compound  system  functional  remark  result
reaction Ti(CH3)2Cp2* → Ti(CH2)(CH3)Cp2* + H* on Si-terminated C54-TiSi2(111) precovered with 3.9 N(CH3)2 per nm²  1.82 nm² cell  harmonic transition-state theory on RPBE//rev-vdW-DF2  the barrier may be too high, as the path starts above the reactants' lowest state; the layer rearranges into a higher form than its reference, and a lower one may exist; the search may have missed a lower arrangement of the layer; only an estimate, as no saddle converged; may be too fast, as any rise to the separated fragments isn't counted  log10 of the reactive sticking coefficient at 300 °C, neglecting site blocking by the layer -43.8
α-cristobalite SiO2(101) surface with 4.9 single silanol groups per nm²  band of the O-H stretch of weakly hydrogen-bonded OH bonded to Si (one mode per cell) at the reacting site before the step O-SiH3* + H2O → O-SiH2(OH)* + H2 (earlier: SiH3(NiPr2) binds at O-H and loses NiPr2 as HNiPr2), 1.6 nm² cell  r²SCAN+rVV10  -  average length of the stretching bonds 0.963 Å; longitudinal interatomic force constant (Cartesian IFC) of the bond 48.5 eV/Å²; hydrogen-bond length from H to H 2.03 Å